First-principles data

Calculations on AgGa4AlS8 [P-42m] with PBEsol yield a theoretical smallest direct gap of 1.432 eV.
With GW (G₀W₀@r2SCAN), we obtain for YCuSe2 [P2/m] (on the lattice of YCuS2) a theoretical smallest direct gap of 1.278 eV.